We ran r²SCAN on an In atom (neighbours O at 2.04, 2.11, 2.16, 2.24 and 2.26 Å; H at 2.13 Å; nearest metal Zn at 3.04 Å; 2.13 Å from the defect) at an O vacancy holding two H (charge +1; as two H on metals; the missing O was bonded to 3 In and 1 Zn; nearest metals Zn at 1.7 Å, In at 2.3 Å, In at 2.3 Å, In at 2.5 Å and Zn at 3.0 Å) in amorphous-phase InGaZnO4 (remark: a learned potential made the glass; the structure isn't a minimum in HSE06; this form is never the stable one in HSE06) and found that its net s spin on the atom (in its PAW sphere) is 0.001 electrons, its net p spin on the atom (in its PAW sphere) is 0.007 electrons and its net d spin on the atom (in its PAW sphere) is 0.011 electrons.
We ran HSE06 on r2SCAN geometries on an O atom (neighbours Ga at 1.87 Å (which has 4 O), Ga at 1.93 Å (3 O), Zn at 1.96 Å (4 O), In at 2.64 Å (5 O); 2.91 Å from the defect) at an O vacancy (charge +1; the missing O was bonded to 1 In and 2 Ga; nearest metals Ga at 1.8 Å, Ga at 2.3 Å, In at 3.3 Å, In at 3.3 Å and Ga at 3.5 Å) in amorphous oxide with a metal composition of In:Ga:Zn = 1:2:1 (remark: a learned potential made the glass; this form is never the stable one in HSE06) and found that its net s spin on the atom (in its PAW sphere) is 0.009 electrons and its net p spin on the atom (in its PAW sphere) is 0.050 electrons.
We ran LAK on r2SCAN geometries on an In atom (neighbours O at 2.03, 2.13, 2.17 and 2.35 Å; nearest metal In at 3.00 Å; 2.27 Å from the defect) with the most spin in its sphere at an O vacancy (charge +1; the missing O was bonded to 2 In and 2 Zn; nearest metals In at 2.3 Å, In at 2.3 Å, Zn at 2.7 Å, Zn at 3.1 Å and In at 3.7 Å) in amorphous In-Ga-Zn oxide (In:Ga:Zn = 2:1:2) (remark: a learned potential made the glass; it may ionize in a larger cell; this form is never the stable one in HSE06) and found that its net s spin on the atom (in its PAW sphere) is 0.134 electrons, its net p spin on the atom (in its PAW sphere) is 0.070 electrons and its net d spin on the atom (in its PAW sphere) is -0.006 electrons.
We ran r²SCAN on an O atom (neighbours Zn at 2.10 Å (which has 5 O), In at 2.14 Å (5 O), In at 2.17 Å (5 O), In at 2.19 Å (5 O); 3.12 Å from the defect) at an O vacancy (charge +1; the missing O was bonded to 2 In and 2 Zn; nearest metals In at 2.0 Å, Zn at 2.4 Å, In at 2.5 Å, Zn at 2.7 Å and Zn at 2.8 Å) in a-InZnO (In:Zn = 1:3) (remark: a learned potential made the glass; it may ionize in a larger cell; this form is never the stable one in HSE06) and found that its net s spin on the atom (in its PAW sphere) is 0.004 electrons and its net p spin on the atom (in its PAW sphere) is 0.044 electrons.
When an O atom (neighbours Ga at 1.83 Å (which has 3 O), Ga at 1.85 Å (4 O), Zn at 2.04 Å (4 O); 3.05 Å from the defect) at an O vacancy holding one H (charge 0; as H on metal; the missing O was bonded to 2 Ga and 1 Zn; nearest metals Ga at 1.8 Å, Ga at 2.0 Å, Zn at 2.4 Å, Ga at 3.6 Å and Ga at 3.7 Å) in amorphous Ga-Zn oxide (Ga:Zn = 1:1) is calculated with r²SCAN (remark: a learned potential made the glass; this form is never the stable one in HSE06), the net s spin on the atom (in its PAW sphere) is 0.004 electrons and the net p spin on the atom (in its PAW sphere) is 0.048 electrons.
When a Ga atom (neighbours O at 1.85, 1.86 and 1.92 Å; nearest metal Ga at 3.12 Å; 1.73 Å from the defect) with the most spin in its sphere at an O vacancy (charge +1; the missing O was bonded to 1 Ga and 2 Zn; nearest metals Ga at 1.7 Å, Zn at 1.9 Å, Zn at 2.3 Å, Zn at 3.3 Å and Zn at 3.6 Å) in amorphous Ga-Zn oxide (Ga:Zn = 1:5) is calculated with r²SCAN (remark: a learned potential made the glass; the structure isn't a minimum in HSE06; this form is never the stable one in HSE06), the net s spin on the atom (in its PAW sphere) is 0.090 electrons, the net p spin on the atom (in its PAW sphere) is 0.104 electrons and the net d spin on the atom (in its PAW sphere) is 0.006 electrons.
When a Ga atom (neighbours O at 1.79, 1.84, 1.89 and 1.92 Å; nearest metal Ga at 3.01 Å; 4.45 Å from the defect) at an O vacancy holding one H (charge 0; as H on metal; the missing O was bonded to 3 Ga; nearest metals Ga at 1.7 Å, Ga at 1.8 Å, Ga at 2.4 Å, Ga at 3.4 Å and Ga at 3.7 Å) in a-GaZnO (Ga:Zn = 5:1) is calculated with HSE06 on r2SCAN geometries (remark: a learned potential made the glass; this form is never the stable one in HSE06), the net s spin on the atom (in its PAW sphere) is 0.001 electrons, the net p spin on the atom (in its PAW sphere) is 0.002 electrons and the net d spin on the atom (in its PAW sphere) is 0.001 electrons.
We ran r²SCAN on an O atom (neighbours Ga at 1.86 Å (which has 3 O), Zn at 1.89 Å (4 O), In at 2.11 Å (5 O); 2.93 Å from the defect) at an O vacancy (charge +1; the missing O was bonded to 1 Ga and 3 Zn; nearest metals Ga at 1.7 Å, Zn at 2.1 Å, Zn at 2.4 Å, Zn at 2.7 Å and Zn at 3.3 Å) in amorphous oxide with a metal composition of In:Ga:Zn = 1:3:6 (remark: a learned potential made the glass; this form is never the stable one in HSE06) and found that its net s spin on the atom (in its PAW sphere) is 0.007 electrons and its net p spin on the atom (in its PAW sphere) is 0.035 electrons.